| Formula | Space group | Case | Method | Remark | Result |
|---|---|---|---|---|---|
| Cs2AgBiBr6 | Fm-3m | K substituting for Ag, 1 in 4 | HSE06@PBE | - | calculated gap between filled and empty levels 2.139 eV |
| TaVP2 | C2 | Fe dopant on a vanadium site (site 2 of 2), Fe doping level: 16.7% | PBE | doubtful: the moment doesn't fit the electron count, so bands are partly filled on this k-mesh | calculated gap between filled and empty levels 0.000 eV |
| GaAlAsSb | P3m1 | Cd dopant on a Ga site (site 1 of 4), 1 in every 12 substituted | PBE+D3 | - | calculated gap between filled and empty levels 0.000 eV |
| Sn3S2Se4 | P-3m1 | P dopant on a S site, P doping level: 12.5% | HSEsol | - | calculated gap between filled and empty levels 0.131 eV; net spin moment of the cell 1 μB; largest spin moment on one atom 0.244 μB |
| Al6C3N2 | R-3m | Si dopant on a N site, 1 in every 6 substituted | HSE06 | - | calculated gap between filled and empty levels 0.000 eV; largest spin moment on one atom 0.129 μB |
| InAs | - | Al dopant on an In site, 1 in every 16 substituted | LDA | - | calculated gap between filled and empty levels 0.000 eV |
| InGa4Al2Sb7 | P1 | neutral Ga vacancy defect (site 4 of 4), supercell of 28 atoms | PBE | - | calculated gap between filled and empty levels 0.000 eV |
| In2Ga3As4Sb | R3m | - | LDA | - | calculated gap between filled and empty levels 0.000 eV |
| ordered Ge0.25Si0.75O2 | Cmmm | N dopant on an O site (site 3 of 3), N doping level: 6.25% | HSE06@PBE | - | calculated gap between filled and empty levels 2.951 eV; net spin moment of the cell 1 μB; largest spin moment on one atom 0.297 μB |
| LiH2N | C2 | neutral H vacancy defect (site 1 of 2), supercell of 32 atoms | HSE06 | - | calculated gap between filled and empty levels 2.692 eV; net spin moment of the cell 1 μB; largest spin moment on one atom 0.592 μB |
| MgMnS3 | R-3 | vanadium dopant on a Mn site, 1 in every 6 substituted | PBEsol | - | calculated gap between filled and empty levels 0.057 eV |
| BiSb3Se2Te4 | P1 | - | r2SCAN+rVV10 | - | calculated gap between filled and empty levels 0.198 eV |
| Ge5C3 | P-43m | N dopant on a C site, N doping level: 8.33% | r2SCAN | - | calculated gap between filled and empty levels 0.000 eV |
| HfSnS2Se2 | Cm | - | SCAN | - | calculated gap between filled and empty levels 0.196 eV |
| InAlPAs | P3m1 | neutral As vacancy defect (site 3 of 3), supercell of 36 atoms | HSE06 | - | calculated gap between filled and empty levels 0.000 eV |
| Al6O | R-3m | N dopant on an O site, 1 in every 4 substituted | LDA | - | calculated gap between filled and empty levels 0.000 eV |